{"compound": "COOH(a) → COH(a) + O(a) on the Mo(321) facet", "method": "rev-vdW-DF2", "O-C distance in the transition state (breaking bond) [Å]": 1.71, "magnitude of the transition state's imaginary frequency (rigid slab) [cm-1]": 502, "net Bader charge on the adsorbate in the transition state [e]": -1.45, "zero-point correction to the forward barrier [eV]": -0.09}